formula	space group	method	directionally averaged Drude plasma energy [eV]
Ta4NiSi	P4/mcc	r2SCAN, from the Fermi surface	2.51